Computed values

With DFT (r2SCAN), we obtain for amorphous Ni<sub>79</sub>W<sub>11</sub>P<sub>10</sub> (remark: a learned potential made the glass) a mass density (ρ) of 10.30 g/cm3, an average coordination number of 12.0, an average nearest-neighbor bond length of 2.498 angstrom and an energy of formation of -0.0587 eV/atom.